Calculations on AlAs2Ga2P (space group I-4m2) (-0.75% uniaxial strain along [100]) with PBE0@PBE yield a calculated VBM–CBM gap of 2.68 eV.